According to r2SCAN, a •As≡Ga3 dangling bond with an added H, near the interface of HfO2 on GaAs(110) (interface 2: lower (110) face of GaAs abutting HfO2, 1.1 Å into GaAs) (remark: one site in one model; this method missed its lab check) has a As-H bond length (charge state 0) of 1.497 Å, a harmonic As-H stretch wavenumber (charge state 0) of 2260 cm-1, an anharmonic As-H stretch wavenumber (charge state 0) of 2177 cm-1, a harmonic As-D stretch wavenumber (charge state 0) of 1609 cm-1 and an anharmonic As-D stretch wavenumber (charge state 0) of 1567 cm-1.